Simulation summary

amorphous InGaZnO4 cooled from the melt at 3 K/ps, O atom (bonded to 2 In and 2 Zn; 3.05 Å from the defect) at an O vacancy holding one H (charge +1; as H on metal; the missing O was bonded to 2 In and 1 Ga; nearest metals Ga at 1.8 Å, In at 2.0 Å, In at 2.4 Å, Zn at 3.2 Å and Zn at 3.3 Å) by HSE06 on r²SCAN geometries (remark: such values missed their lab check; a learned potential made the glass) -> quadrupole coupling C_Q of ¹⁷O 2.89 MHz
amorphous InGaZnO_x (In/Ga/Zn molar ratio 4/1/1), O atom (bonded to 2 In and 1 Ga; 2.63 Å from the defect) at interstitial H (charge -1; as H on metal; nearest metals Zn at 1.7 Å, In at 2.1 Å, Ga at 2.2 Å, In at 3.2 Å and In at 3.7 Å) by LAK on r²SCAN geometries (remark: such values missed their lab check; a learned potential made the glass; usually not the lowest form at this charge; includes a lasting rearrangement of the glass) -> quadrupole coupling C_Q of ¹⁷O 4.04 MHz
amorphous InGaZnO_x (In/Ga/Zn molar ratio 2/3/1), O atom (bonded to 1 In, 1 Ga and 2 Zn; 3.18 Å from the defect) at an O vacancy (charge 0; the missing O was bonded to 1 In, 1 Ga and 1 Zn; nearest metals Ga at 1.4 Å, Zn at 2.0 Å, In at 2.0 Å, In at 3.3 Å and Zn at 3.4 Å) by HSE06 on r²SCAN geometries (remark: such values missed their lab check; a learned potential made the glass) -> quadrupole coupling C_Q of ¹⁷O -2.88 MHz
amorphous In2O3, O atom (bonded to 4 In; 2.84 Å from the defect) at interstitial H (charge -1; as H on metal; nearest metals In at 1.8 Å, In at 2.0 Å, In at 2.2 Å, In at 3.0 Å and In at 3.4 Å) by LAK on r²SCAN geometries (remark: such values missed their lab check; a learned potential made the glass; usually not the lowest form at this charge; includes a lasting rearrangement of the glass) -> quadrupole coupling C_Q of ¹⁷O 2.92 MHz
amorphous InGaZnO_x (In/Ga/Zn molar ratio 1/3/2), O atom (bonded to 2 In and 2 Ga; 2.42 Å from the defect) at an O vacancy holding two H (charge 0; as two H on metals; the missing O was bonded to 1 In, 1 Ga and 2 Zn; nearest metals Zn at 1.7 Å, Ga at 1.9 Å, Zn at 2.3 Å, In at 2.4 Å and Zn at 3.5 Å) by HSE06 on r²SCAN geometries (remark: such values missed their lab check; a learned potential made the glass) -> quadrupole coupling C_Q of ¹⁷O -1.65 MHz
amorphous InGaZnO_x (In/Ga/Zn molar ratio 1/4/1), O atom (bonded to 4 Ga; 2.89 Å from the defect) at an O vacancy holding one H (charge +1; as H on metal; the missing O was bonded to 3 Ga; nearest metals Ga at 1.8 Å, Ga at 2.3 Å, Ga at 2.8 Å, Ga at 3.0 Å and Ga at 3.1 Å) by LAK on r²SCAN geometries (remark: such values missed their lab check; a learned potential made the glass) -> quadrupole coupling C_Q of ¹⁷O 2.67 MHz
amorphous InGaZnO_x (In/Ga/Zn molar ratio 3/1/1), O atom (bonded to 3 In and 1 Ga at 1.86 to 2.57 Å), defect-free, quenched sample 4 by HSE06 on r²SCAN geometries (remark: such values missed their lab check; a learned potential made the glass) -> quadrupole coupling C_Q of ¹⁷O 3.11 MHz
amorphous ternary oxide containing indium and gallium in a mole ratio of 1 to 1, O atom (bonded to 2 In and 1 Ga; 3.56 Å from the defect) at an O vacancy (charge +2; the missing O was bonded to 2 In and 1 Ga; nearest metals In at 2.2 Å, In at 2.4 Å, Ga at 2.8 Å, Ga at 3.1 Å and Ga at 3.4 Å) by r2SCAN meta-GGA (remark: such values missed their lab check; a learned potential made the glass; includes a lasting rearrangement of the glass) -> quadrupole coupling C_Q of ¹⁷O 5.09 MHz, field-gradient asymmetry η 0.40
amorphous ternary oxide containing indium and gallium in a mole ratio of 1 to 5, O atom (bonded to 1 In and 2 Ga; 2.70 Å from the defect) at interstitial H (charge -1; as a hydroxyl; nearest metals Ga at 2.6 Å, Ga at 2.6 Å, Ga at 2.7 Å, Ga at 2.8 Å and Ga at 2.8 Å) by HSE06 on r²SCAN geometries (remark: such values missed their lab check; a learned potential made the glass; metals trap two of the electrons, and in HSE06 such forms are almost never as stable as charge +1; includes a lasting rearrangement of the glass) -> quadrupole coupling C_Q of ¹⁷O 7.18 MHz